Simulation summary

compound, system, theory, remark, isotropic hyperfine parameter A_iso of ¹⁴N [MHz], ¹⁴N anisotropic hyperfine constant b (A∥ = a + 2b) [MHz]
β-Si3N4, "Au_{Si} defect, charge -2, spin 1/2, about C1 symmetry, nucleus: N with 3 Si at 1.72 to 1.75 Å, 4.65 Å from the atom with the most spin", r2SCAN on HSE06 geometries, in a test radical the isotropic part was over 25% off the all-electron value, 6.05, 1.35